compound & space group & case & theory & result \\
\hline
NiCo2Zr2 & Immm & under biaxial strain of +1.6% in the (001) plane & TM & density of states within about 0.2 eV of the Fermi level 1.139 states/eV per atom \\
Hf3SSeTe4 & P3m1 & under biaxial strain of -1.6% in the (0001) plane & rev-vdW-DF2 & volume 27 Å³/atom \\
HfRhGa & Pnma & - & DFT-HSE06 & density of states within about 0.4 eV of the Fermi level 0.306 states/eV per atom \\
GeSi6C3 & R3m & under an applied pressure of 4.5 GPa & SCAN+rVV10 & calculated band gap 0.0 eV \\
AlPt2Ti & P4/mmm & under biaxial strain of -3% in the (001) plane & WC & calculated band gap 0.0 eV \\
Sn2TiSc3N2 & P3m1 & +1.6% biaxial strain parallel to (0001), zero out-of-plane strain & r²SCAN+D3(BJ)-ATM & density of states within about 0.2 eV of the Fermi level 0.402 states/eV per atom; energy relative to the unstrained cell 7.989 meV/atom; mean in-plane stress, positive in tension 4.773 GPa \\
Al3Cu2RhSc3 & P-62m & - & DFT-PBEsol & formation energy -0.6 eV/atom \\
pyrite-type platinum pernitride & - & +0.5% strain applied along the [001] axis & DFT-r2SCAN & volume 9 Å³/atom \\